DFT results

ErPdAsP (space group P4/nmm) | EV93 | magnetization M 0.60 Bohr magnetons per atom
CaMn2NP, slab model of the (100) surface, about 7 Å thick (on the ordered crystal's own axes), with Fe for the outermost Mn | DFT (r2SCAN) | magnetization M 0.74 Bohr magnetons per atom
MnSe2O5 (space group C2/c), (001) facet, 7.6 Å film | r2SCAN+rVV10 | magnetization M 0.62 Bohr magnetons per atom
Cr2Fe5 (space group I4/mmm), (101) facet, 8.4 Å film | v2-sregTM (remark: doubtful) | magnetization M 1.96 Bohr magnetons per atom